Calculated properties

compound  case  method  ¹³C isotropic hyperfine parameter a_iso [MHz]  dipolar part of the ¹³C hyperfine interaction, (A∥ − A_iso)/2 [MHz]  Voronoi spin population of the atom [electrons]
4H-SiC  vacancy–P defect pair (Va_C–P_C), 4H polytype, charge +2, spin 1/2, on the quasi-cubic site of C and the quasi-cubic site of C, about C1 symmetry, nucleus: C with 4 Si at 1.87 to 1.89 Å, 4.96 Å from the atom with the most spin, mean of 2 alike  PBEsol on HSE06 geometries  17.7  2.96  0.030